[WC] rock-salt lithium bromide [Fm3̄m] (remark: doubtful: it includes the strain energy of another functional's geometry): total energy per atom referenced to the wurtzite (B4) structure = -18.75 meV/atom